compound; space group; system; theory; remark; E_form [eV/atom]
Ba3SrZn3Br14; P31m; -; PBEsol; -; -1.75
La6HfSc2; C2/m; C2/m order with 67% unlike pairs; SevenNet-0 (machine-learned potential); -; 0.11
CaPtO3; P63mc; -; HSE06; -; -1.43
CoAg2CuSn4; P3m1; -; r2SCAN+rVV10; -; 0.08
CdVO3; I4/mcm; -; optPBE-vdW; -; -2.00
Ag4Ge; P4/nbm; -; PET-OMAD-S (machine-learned potential); -; 0.14
FePtPdNi; I-4m2; -; LDA; doubtful: it includes the strain energy of another functional's geometry; -0.09
SbAsTe3; C2/m; -; PET-OMAD-S+D3(BJ) (machine-learned potential); -; -0.06
Zr2TiS2Se4; P3m1; -; r2SCAN+rVV10; -; -1.55
sudovikovite (PtSe2); -; -; HSE06; doubtful: it includes the strain energy of another functional's geometry; -0.48
Ba2ScAuS6; Fm-3m; -; MACE-MPA-0 (machine-learned potential); -; -1.06
TiNiCu2; F-43m; -; r2SCAN; -; -0.15
Ca2BiNbO6; C2/m; -; r2SCAN; -; -2.70
Ca8Pd5AuZn2; Fmm2; Fmm2 order with 17% unlike pairs; SevenNet-l3i5 (machine-learned potential); -; -0.64
Al4Co5; I4/mmm; -; r2SCAN; -; -0.32
W2MoVTe8; P3m1; -; r2SCAN+rVV10; -; -0.22
NaCl-type ScBi; -; -; r2SCAN; -; -0.86
GeBi2Sb2Se7; P3m1; -; LDA; -; -0.30
TaAsS; P4/nmm; -; PBEsol; -; -0.31
LiNbIrAl; F-43m; -; MS2; -; -0.64
TaMo2Si3C6; P3m1; -; rSCAN; doubtful: it includes the strain energy of another functional's geometry; 0.01
BaIrSiO6; P312; -; SevenNet-l3i5 (machine-learned potential); -; -1.86
HfZr7C4P; R3m; -; LDA; -; -0.85
ordered La4SbTe2Se0.5S0.5; C2/m; -; r2SCAN+SOC; doubtful: it includes the strain energy of another functional's geometry; -1.89